DFT-r2SCAN predicts that the (110) facet of PbPd$_2$O$_4$ in I4$_1$/a has a surface energy per unit area of 1.22 J/m2. DFT-r2SCAN gives the (112) surface of GeSiO4 in I-4 a surface energy per unit area of 1.45 J/m2. DFT-r2SCAN predicts that the (101) facet of FeC$_3$O$_3$S in P$\bar{1}$ (NM calculation) has a surface energy per unit area of 0.02 J/m2. DFT-r2SCAN predicts that the (100) facet of TiPtSi in Pnma has a surface energy per unit area of 2.42 J/m2. r2SCAN+rVV10 gives the (001) facet of CsYTe$_4$ in P4/nbm (remark: may be polar) a surface energy per unit area of 0.63 J/m2. DFT-r2SCAN predicts that the (01$\bar{1}$2) facet of Sc$_4$V$_2$O$_9$ in P$\bar{3}$c1 has a surface energy per unit area of 1.27 J/m2. DFT-r2SCAN gives the (010) facet of LaRhGa$_4$ in Cmcm a surface energy per unit area of 1.10 J/m2. DFT-r2SCAN gives the (301) surface of Sc2MgSi2 in P4/mbm a surface energy per unit area of 1.51 J/m2. r2SCAN+rVV10 gives the (110) surface of dimorphite (As4S3) in Pnma a surface energy per unit area of 0.17 J/m2. DFT-r2SCAN predicts that the (0001) surface of Y3N2 in R-3m has a surface energy per unit area of 1.03 J/m2. DFT-r2SCAN gives the (221) facet of Ba$_5$Ga$_6$O$_{14}$ in Cmc2$_1$ a surface energy per unit area of 0.87 J/m2. DFT-r2SCAN gives the (011) facet of La$_3$CSb in Cmcm a surface energy per unit area of 0.69 J/m2. r2SCAN+rVV10 predicts that the (11-22) surface of NaLiZnS2 in P3m1 has a surface energy per unit area of 0.63 J/m2. DFT-r2SCAN predicts that the (105) surface of La2PtO4 in I4/mmm has a surface energy per unit area of 0.87 J/m2. r2SCAN+rVV10 predicts that the (0001) facet of TlLaSe$_2$ in R$\bar{3}$m (remark: may be polar) has a surface energy per unit area of 0.80 J/m2. r2SCAN+rVV10 predicts that the (100) facet of half-Heusler ScNiBi in F$\bar{4}$3m (NM calculation) (remark: may be polar) has a surface energy per unit area of 1.62 J/m2. DFT-r2SCAN predicts that the (221) facet of Mn$_3$Co in Cmcm has a surface energy per unit area of 1.98 J/m2. DFT-r2SCAN gives the (0001) facet of Sm$_6$SbO$_{12}$ in R$\bar{3}$ a surface energy per unit area of 0.94 J/m2. DFT-r2SCAN gives the (100) facet of Zn$_2$Ti$_3$O$_8$ in P4$_3$32 a surface energy per unit area of 1.03 J/m2. r2SCAN+U+rVV10 gives the (10$\bar{1}$0) facet of Ni$_2$Mn$_3$O$_8$ in P6$_3$mc a surface energy per unit area of 1.55 J/m2. DFT-r2SCAN gives the (210) facet of A15-type V$_3$Ge a surface energy per unit area of 2.29 J/m2. DFT-r2SCAN gives the (210) facet of HgGeN$_2$ in Pna2$_1$ a surface energy per unit area of 1.21 J/m2. DFT-r2SCAN gives the (010) facet of BaPd in Cmcm a surface energy per unit area of 0.33 J/m2. DFT-PBEsol predicts that the (111) facet of Cu$_2$TeSe$_2$ in C2/m (remark: perhaps lowered by a distortion) has a surface energy per unit area of 0.06 J/m2. DFT-r2SCAN gives the (10-10) surface of Mn3Fe3Ga2 in P-6m2 a surface energy per unit area of 1.50 J/m2. DFT-r2SCAN predicts that the (001) facet of Mn$_5$Co in Cmmm has a surface energy per unit area of 1.80 J/m2. DFT-r2SCAN gives the (011) facet of LiIr$_3$ in Imm2 a surface energy per unit area of 2.26 J/m2. DFT-r2SCAN predicts that the (0001) surface of LaZrSbO6 in P312 (remark: perhaps lowered by a distortion) has a surface energy per unit area of 1.05 J/m2. DFT-r2SCAN predicts that the (101) facet of Zn$_4$Si$_2$O$_7$(OH)$_2$·H$_2$O in Imm2 has a surface energy per unit area of 0.67 J/m2. DFT-PBEsol predicts that the (11$\bar{2}$0) facet of Zr$_3$O in R$\bar{3}$c has a surface energy per unit area of 1.96 J/m2. r2SCAN+rVV10 gives the (01$\bar{1}$3) facet of ErAgTe$_2$ in P3m1 (remark: perhaps lowered by a distortion) a surface energy per unit area of 0.47 J/m2. DFT-r2SCAN gives the (110) facet of stannite-type Cu$_2$CoSnS$_4$ (remark: may be polar) a surface energy per unit area of 0.61 J/m2.